compound; space group; case; functional; result
RuNi3CuAl5; P4mm; -; r2SCAN; "D_calc 6.412 g/cm3; average nearest-neighbour interatomic distance 2.509 angstrom; unit cell dimension a 2.947 angstrom; c 14.18 angstrom; mean bond length between the Ru site and its 14 nearest neighbours 2.701 angstrom"
ordered NaGa0.5Al0.5O2; #10; at p = 7.5 GPa; PBE; "D_calc 4.416 g/cm3; average nearest-neighbour interatomic distance 2.047 angstrom; mean bond length between the Na site and its 2 nearest neighbours 2.316 angstrom"